formula, symmetry, system, functional, result
orthorhombic Ti6Pd5Sb, Cmmm, Sb-121 Moessbauer spectrometry, r2SCAN meta-GGA, isomer shift (IS) at the Sb site relative to InSb 1.95 mm/s; signed quadrupole coupling constant (QCC) of Sb 6.59 mm/s; principal component of the electric field gradient at the antimony site -15.0 ×10²¹ V/m²; ηQ(Sb) 0.11
cubic NaBi2Sb3O11, Pn-3, Sb-121 Moessbauer spectrometry, r2SCAN meta-GGA, isomer shift (IS) at the Sb site relative to InSb 8.19 mm/s; signed quadrupole coupling constant (QCC) of Sb -1.66 mm/s; principal component of the electric field gradient at the antimony site 3.78 ×10²¹ V/m²; ηQ(Sb) 0.70
Sr4SbAsBr2, P2/m, 121Sb Mössbauer spectrum, r²SCAN+rVV10, isomer shift (IS) at the Sb site relative to InSb 1.56 mm/s; signed quadrupole coupling constant (QCC) of Sb -2.83 mm/s; principal component of the electric field gradient at the antimony site 6.45 ×10²¹ V/m²; ηQ(Sb) 0.45
tetragonal Mg2Au2Sb, P4/mbm, Sb-121 Moessbauer spectrometry, r2SCAN meta-GGA, isomer shift (IS) at the Sb site relative to InSb -2.43 mm/s